{"formula": "NO* dissociation to N* and O* on the Si-terminated TaSi₂(101̄2) surface", "xc": "rev-vdW-DF2", "remark": "the surface itself rearranges", "N-O bond length in the transition state (breaking bond) [angstrom]": 1.70, "transition-state imaginary-mode wavenumber with immobile slab atoms, sign dropped [cm^-1]": 359, "Bader charge on the adsorbate in the transition state (net) [e]": -2.13, "zero-point energy correction to the forward activation energy [eV]": -0.04}